DFT results

Within r2SCAN+rVV10, harmonic, TlScSe2 in #164 (element: Tl) is found to have a square root of the one-axis MSD of thallium atoms at 298 K from vdW-corrected r²SCAN of 0.164 Å.